Simulation summary

- tetragonal Sr<sub>2</sub>MgAg<sub>4</sub>Ga<sub>3</sub> [P-4m2], V<sub>Ga</sub> (q = 0) (4-fold site), 30-atom cell: HSE06 density of states within about 0.4 eV of the Fermi energy 0.422 states/eV per atom
- monoclinic LiPoO<sub>2</sub>Br [P2<sub>1</sub>/m]: r2SCAN (remark: doubtful) harmonic mean of the directional hole effective masses 2.466 m_0
- monoclinic Ti<sub>8</sub>C<sub>3</sub>N<sub>2</sub> [C2/m]: PBEsol ΔE<sub>f</sub> -1.2 eV/atom
- tetragonal VIr<sub>3</sub>In<sub>2</sub> [P4/mmm], (101) facet, 11.2 Å film: r2SCAN WF 4.3 eV
- rhombohedral CaGe<sub>2</sub>P<sub>2</sub> [R-3m]: HISS density of states within about 0.4 eV of the Fermi energy 0.069 states/eV per atom
- tetragonal La<sub>5</sub>InTe<sub>4</sub> [I4/m], Se<sub>Te</sub>, 1 in 16: EV93 density of states within about 0.4 eV of the Fermi energy 0.569 states/eV per atom
- NdP5 [P21/m]: PBEsol+SOC (remark: doubtful: the result may owe much to the strain of another method's geometry) density of states within about 0.4 eV of the Fermi energy 0.930 states/eV per atom
- monoclinic Ga<sub>3</sub>PAs<sub>2</sub> [Pm], P<sub>i</sub> (q = 0), 24-atom cell, from the pure elements: LDA (remark: doubtful: it includes the strain energy of another functional's geometry) formation energy E<sub>f</sub> 2.8 eV